Compound & Symmetry & System & Functional & Remark & Result & experiment \\
\hline
ordered Zn0.5Cd0.5CN2 & R-3m, No. 166 & 1/1 superlattice & PBEsol & - & bulk modulus 108 GPa & - \\
Ni2Cu & P-3m1 & - & OFR2 & - & density of states within about 0.4 eV of the Fermi level 1.166 states/eV per atom; spin polarisation near the Fermi level -52.52 %; largest spin moment on one atom 0.495 μB & - \\
LaAmI6 & P-6, No. 174 & 1/1 superlattice & r²SCAN & - & largest spin moment on one atom 6.295 μB & - \\
ordered GaTe0.5Se0.5 & - & two-dimensional crystal, two monolayers stacked with a 180° twist, selenium over hollow sites & r²SCAN & - & calculated band gap 1.37 eV & - \\
MnFeAl4 & P4/mmm, No. 123 & - & r²SCAN & doubtful & elastic constant C11 83.12 GPa; elastic constant C12 91.38 GPa; elastic constant C13 86.82 GPa; elastic constant C33 175.0 GPa; elastic constant C44 165.0 GPa & - \\
PtSe2 & R-3m & - & vdW-DF3-opt1 & - & calculated band gap 0.29 eV & PtSe2 (1T, P-3m1): band gap 0.62 eV (film, bilayer, scanning tunneling spectroscopy) \\
GeSb2Se4 & - & sheet, two layers, parallel, Se over Ge & rev-vdW-DF2 & doubtful: the k-mesh, or the interpolation on it, may be too coarse & work function 5.76 eV & - \\
PdPbS & Pca21 & - & r²SCAN & - & volume 20.8 Å³ per atom & - \\